First-principles data

Within LDA, substitutional Ge on the Al site in MnAl (space group Pm-3m) (substitution level 1/16) is found to have a N(E) within ~0.4 eV of EF of 0.979 states/eV per atom, a near-EF spin polarization of -40.94 %, a net magnetic moment of the simulation cell (spin only) of 45.54 Bohr magnetons and a largest on-site spin moment of 2.997 Bohr magnetons.

Ag3Pd3InSb (space group Imm2) was studied in optB88-vdW (remark: doubtful: it includes the strain energy of another functional's geometry), where its ΔHf equals -0.16 eV per atom.

Within PBEsol, Hf substituting for Y in NaYPO4F (space group C2/m) (1 in 4) is found to have a net magnetic moment of the simulation cell (spin only) of 0.926 Bohr magnetons.

A neutral Ge vacancy (site 7 of 7) in ordered Ge3.5Si2.5C (space group R3m) (42-atom supercell) was studied in GFN1-xTB (tight binding), where its N(E) within ~0.4 eV of EF equals 0.199 states/eV per atom.

A neutral Mg vacancy (site 1 of 2) in Mg2HfSnO6 (space group R3) (40-atom supercell) was studied in r2SCAN+rVV10, where its theoretical max. energy gap near EF equals 4.309 eV and its theoretical gap between the highest occupied and lowest unoccupied levels equals 0.029 eV.

Within HSE06, substitutional Pd on the Cu site in MgCu2SiSe4 (space group Pmn21) (substitution level 1/8) is found to have a theoretical gap between the highest occupied and lowest unoccupied levels of 1.175 eV, a net magnetic moment of the simulation cell (spin only) of 1 Bohr magnetons and a largest on-site spin moment of 0.556 Bohr magnetons.

Within r²SCAN, Hg substituting for In in InAuZrTe3 (space group P-1) (1 in 6) is found to have a substitution energy of 0.40 eV.

Within r²SCAN, ScHfPt4In2 (space group P-6m2) is found to have a unit cell dimension a of 4.468 Å and a c-axis lattice parameter of 8.600 Å.

The (0 0 1) surface of RhBiSe (space group P213) (6.3 Å thin film) was studied in HSE06, where its theoretical min. direct gap equals 0.323 eV.

The (1 0 0) surface of YZn2Ga2 (space group P4/nmm) (6.1 Å thin film) was studied in r²SCAN (remark: doubtful: the cells may differ in a second way, such as a distortion that only some of them made, so their differences needn't come from the stated change), where its E_vac − EF equals 3.86 eV.

Within PBEsol, Ga3Al2N2SbP2 (space group Cm) is found to have a theoretical bandgap energy of 0.00 eV.

Ag2CuAl2 (space group R-3m) was studied in EAM (force field) (remark: without LO-TO splitting), where its ω_max(Γ) equals 264 cm^-1.

A neutral Ga vacancy in BaPtGa (space group P213) (24-atom cell, from the pure elements) was studied in PET-OMAD-S (machine-learned potential), where its formation energy equals 2.18 eV.

TaNbMnRu3 (space group I4/mmm) was studied in MACE-MPA-0 (machine-learned potential), where its ΔHf equals -0.24 eV per atom.

Sc2IrCo (space group Fm-3m) was studied in PBEsol, where its cell volume per atom equals 15.5 A^3/atom.

Neutral antisite Mg on the Al sublattice in Mg2TaAlB8 (space group P6/mmm) (48 atoms per supercell, pure elements as reference) was studied in SCAN (remark: doubtful: it includes the strain energy of another functional's geometry), where its formation energy equals -0.05 eV.

Neutral antisite Ge on the Al sublattice (next to 6 Al and 8 Co) in Co4Al3Ge (space group Pmmm) (32 atoms per supercell, pure elements as reference) was studied in r²SCAN, where its formation energy equals 0.94 eV.

Sc substituting for Ti in HfTiZn2 (space group P4/mmm) (1 in 8) was studied in PBEsol, where its substitution energy equals -0.16 eV.

Substitutional Ta on the W site (10-fold site) in WAl4 (space group Cm) (substitution level 1/6) was studied in LDA (remark: doubtful: it includes the strain energy of another functional's geometry), where its substitution energy equals 0.22 eV.

Within r²SCAN, a neutral P vacancy (next to 3 Fe and 6 Mn) in Fe2P-type MnFeP (27 atoms per supercell, pure elements as reference) is found to have a formation energy of 2.54 eV.

A neutral Se vacancy (site 4 of 4) in MgPbSn4Se6 (space group P2/m) (24-atom supercell) was studied in r²SCAN, where its mean outward displacement of first-shell atoms from the defect site equals -0.123 Å and its largest displacement of a host atom equals 0.520 Å.

NiAs-type SnCu (space group P63/mmc) was studied in optB86b-vdW, where its N(E) within ~0.4 eV of EF equals 0.342 states/eV per atom.

Within r2SCAN+SOC, substitutional Se on the O site (next to 4 La) in La6NbO12 (space group R-3) (8.33% Se doping) is found to have a N(E) within ~0.4 eV of EF of 0.212 states/eV per atom.

Mn substituting for Cd (site 1 of 3) in MgCd5Te6 (space group R3) (1 in 10) was studied in DD-r2SCANH, where its theoretical max. energy gap near EF equals 2.222 eV, its theoretical gap between the highest occupied and lowest unoccupied levels equals 2.222 eV, its net magnetic moment of the simulation cell (spin only) equals 5 Bohr magnetons and its largest on-site spin moment equals 4.498 Bohr magnetons.